First-principles data

DFT (r2SCAN) run on orthorhombic Zr₃W (Immm), in the unit cell of Ta₃W finished: average distance from each atom to its closest neighbor = 2.737 Å, average Zr-site bond length (14 nearest neighbors) = 3.023 Å